Compound  System  Theory  Remark  ¹⁷O quadrupole coupling constant (C_Q) [MHz]
reduced-density amorphous InGaZnO₄ (ρ = 4.75 g cm⁻³)  O atom (bonded to 1 In, 1 Ga and 2 Zn; 3.91 Å from the defect) at an O vacancy (charge +2; the missing O was bonded to 1 In, 1 Ga and 1 Zn; nearest metals Ga at 2.1 Å, In at 2.5 Å, Zn at 2.5 Å, In at 3.3 Å and Ga at 3.4 Å)  HSE06 on r²SCAN geometries  such values missed their lab check; a learned potential made the glass  -1.47